| Compound | Symmetry | System | Functional | d_min(Ar-Ti) [Å] | Distance from Ar to the nearest ideal Ti lattice site [Å] |
|---|---|---|---|---|---|
| Ti | P6_3/mmc, no. 194 | argon interstitial (Ar_i), most favorable position, Ar 6-fold coordinated by Ti | r2SCAN | 2.33 | 2.05 |